DFT results

Q: What does r2SCAN shifted to the HSE06 gap give for RbMnScS₃ in Cmcm?
A: The E_onset (direct absorption, α = 1/μm) is 2.96 eV, the calculated absorption edge offset above Eg is 0.16 eV, the E_onset (direct absorption, α = 10/μm) is 3.16 eV, the α_dir(589 nm) is 0.00 per μm and the photovoltaic efficiency limit of a 0.5 μm film from direct optical transitions is 5.2 %.

Task: estimate the r2SCAN+rVV10 result for Na3Ca3AlAs4 in P63mc.
Answer: average Bader volume of Na 10.8 Å^3, average Bader volume of Ca 15.0 Å^3, average Bader volume of Al 7.0 Å^3 and average Bader volume of As 46.6 Å^3

Q: What does r²SCAN give for K₃Tl(SeO₄)₂ in P-3m1?
A: The formation energy from the elements is -1.4 eV per atom.

Q: What does r2SCAN+rVV10 shifted to the HSE06 gap give for C13H15NO in P-1?
A: The principal refractive index at 589 nm (axis inclined 26° to c) is 1.57, the principal refractive index at 589 nm (15° from a) is 1.82 and the index of refraction at 589 nm along a principal axis tilted 51° from b is 1.97.

Q: What does r2SCAN+rVV10 give for Fr₂GeS₃ in C2/m?
A: The average Bader volume of Fr is 43.6 Å^3, the average Bader volume of Ge is 13.4 Å^3 and the average Bader volume of S is 35.9 Å^3.

Task: estimate the r2SCAN+rVV10 result for Tl₂OsI₂Br₄ in C2/m.
Answer: average electron effective mass 1.70 m_0

Task: estimate the r2SCAN+rVV10 result for KAuCl₂ in R-3m.
Answer: energy offset between the first and second valence bands 0.30 eV

Q: What does r2SCAN+SOC give for potassium lanthanum hexacyanoferrate(II) (KLaFe(CN)₆) in P-31c?
A: The spin splitting of the valence band is 0.00 meV, the spin-splitting coefficient αVB is 0.00 eV Å, the spin splitting ΔCB is 0.00 meV and the spin-splitting parameter α of the conduction band is 0.00 eV Å.

Task: estimate the r²SCAN result for Mn₂Ru in Cmcm.
Answer: Bader partial charge averaged over Mn sites 0.47 e and Bader partial charge averaged over Ru sites -0.93 e

Task: estimate the r2SCAN shifted to the HSE06 gap result for K2NpHfO6 in Fm-3m.
Answer: long-wavelength refractive index 2.07, high-frequency dielectric constant ε∞ 4.27, refractive index at 589 nm 2.13, Abbe value 21, E_onset (direct absorption, α = 1/μm) 4.25 eV and calculated absorption edge offset above Eg 0.54 eV

Q: What does r²SCAN give for NaYbAs₂O₇ in C2?
A: The cell volume per atom is 14 A^3/atom.

Task: estimate the r²SCAN result for LaAg₃Au in I4mm.
Answer: closest Ag–Au contact distance 2.76 angstrom, Ag–Ag nearest-neighbor distance 2.78 angstrom and closest La–Au contact distance 3.15 angstrom